Simulation summary

| Formula | Symmetry | Case | Functional | Remark | net magnetization [μB/atom] | measured |
|---|---|---|---|---|---|---|
| orthorhombic NbCo3 | Pmmn | - | DFT-PBEsol | doubtful | 0.4 | NbCo3 (C15, Fd-3m): saturation moment per atom 0.128 μB |
| Ti2CrCo | Fm-3m | (110) surface, 6.3 Å film | DFT-PBEsol | - | 0.4 | - |
| rhombohedral PdNi3 | R-3m | (11-20) surface, 6.4 Å film | DFT-HSE06 | - | 0.8 | - |
| tetragonal Mg4CuO5 | I4/mmm | - | DFT-HSE06 | - | 0.1 | - |